Simulation summary

wurtzite copper(I) iodide / rSCAN (remark: doubtful: it includes the strain energy of another functional's geometry) / relative energy E_rel (reference: P-3m1 structure): 3.18 meV atom⁻¹
Na2NiO2 in Cmc21 / PBE+U (remark: doubtful: it includes the strain energy of another functional's geometry) / relative energy E_rel (reference: P-3m1 structure): -175.0 meV atom⁻¹
bismuth monotelluride in P63/mmc / PET-MAD-S 1.6 (machine-learned potential) (remark: doubtful: it includes the strain energy of another functional's geometry) / relative energy E_rel (reference: P-3m1 structure): 340.3 meV atom⁻¹
Si2Sn in I4/mmm / PET-OMAD-S (machine-learned potential) / relative energy E_rel (reference: P-3m1 structure): 143.4 meV atom⁻¹
SiSn in Fm-3m / MACE-MPA-0 (machine-learned potential) / relative energy E_rel (reference: P-3m1 structure): 170.8 meV atom⁻¹
LiSbS2 in C2/c / rSCAN (remark: doubtful: it includes the strain energy of another functional's geometry) / relative energy E_rel (reference: P-3m1 structure): -69.52 meV atom⁻¹
lithium hexafluoromanganate(IV) in P-31c / DFT (r2SCAN) (remark: doubtful: it includes the strain energy of another functional's geometry) / relative energy E_rel (reference: P-3m1 structure): -16.92 meV atom⁻¹
yttrium oxide in P6/mmm, started as P-62m / DFT (PBE) (remark: doubtful: it includes the strain energy of another functional's geometry) / relative energy E_rel (reference: P-3m1 structure): 142.1 meV atom⁻¹
MoRu in Pm-3m / vdW-DF-cx (remark: doubtful) / relative energy E_rel (reference: P-3m1 structure): 237.4 meV atom⁻¹
BiSe in P63mc / DFT (LDA) (remark: doubtful: it includes the strain energy of another functional's geometry) / relative energy E_rel (reference: P-3m1 structure): 309.6 meV atom⁻¹